Simulation summary

Q: What does LDA give for ScGe<sub>2</sub>InTe<sub>5</sub> [P3m1] (remark: doubtful: it includes the strain energy of another functional's geometry)?
A: The E<sub>form</sub> is -0.41 eV atom⁻¹.